DFT results

We ran r2SCAN+rVV10 on O-for-Se substitution in a freestanding 1T-phase PtSe₂ monolayer (remark: such values missed their lab check) and found that its charge-state transition level (0/−1) referenced to the VBM is 1.82 eV, its charge-state transition level (0/−1) under the CBM is -0.25 eV and its absolute (0/-1) transition level (vacuum level = 0) is -4.13 eV.
When a Zn atom (bonded to 5 O at 2.00 to 2.20 Å) in amorphous InGaZnO4 (defect-free, quenched sample 3) is calculated with HSE06 on r2SCAN geometries (remark: such values missed their lab check; a learned potential made the glass), the ⁶⁷Zn quadrupole coupling constant (C_Q) is 10.6 MHz.
When aniline adsorbed on HfO₂ (amorphous, 6.7 surface F per nm²) (1.19 nm² cell) is calculated with rev-vdW-DF2//r2SCAN+rVV10 (remark: not checked against measurements; includes a rearrangement of the surface; one patch of a glass that a learned potential made; the slab has a lower form), the adsorption energy of the intact molecule, negative when bound is -1.36 eV.
When a Ga atom (bonded to 4 O; 3.48 Å from the defect) at an O vacancy (charge 0; the missing O was bonded to 3 In; nearest metals In at 1.7 Å, In at 1.9 Å, In at 2.6 Å, Ga at 3.4 Å and Ga at 3.5 Å) in amorphous InGaO_x (In/Ga = 1/1) is calculated with r2SCAN meta-GGA (remark: such values missed their lab check; a learned potential made the glass), the nuclear quadrupole coupling constant C_Q of ⁷¹Ga is 24.8 MHz and the quadrupole asymmetry parameter η is 0.54.